Calculated properties

lutetium pyrogermanate (No. 12) | SevenNet-l3i5 (machine-learned potential) (remark: without LO-TO splitting) | maximum zone-center phonon frequency (no LO-TO splitting) 927 cm-1
barium yttrium oxide (No. 63) | HSE12s (remark: without LO-TO splitting) | maximum zone-center phonon frequency (no LO-TO splitting) 598 cm-1
CsLi₂Sb (No. 166) | DFT (LDA) (remark: without LO-TO splitting) | maximum zone-center phonon frequency (no LO-TO splitting) 411 cm-1
K₂MgSnSe₄ (No. 82) | PET-OMAD-S (machine-learned potential) (remark: without LO-TO splitting) | maximum zone-center phonon frequency (no LO-TO splitting) 302 cm-1
CdZnGeO4 (Imma) | PET-OMat-S (machine-learned potential) (remark: without LO-TO splitting) | maximum zone-center phonon frequency (no LO-TO splitting) 601 cm-1
PtSnTe3S (P3m1) | r2SCAN+D3(BJ) (remark: without LO-TO splitting) | maximum zone-center phonon frequency (no LO-TO splitting) 249 cm-1
InAl2P2Sb (I-4m2), at 4 GPa | DFT-r2SCAN (remark: without LO-TO splitting) | maximum zone-center phonon frequency (no LO-TO splitting) 424 cm-1
Ti2RuMoC4 (P2/m) | DFT-PBEsol (remark: without LO-TO splitting) | maximum zone-center phonon frequency (no LO-TO splitting) 736 cm-1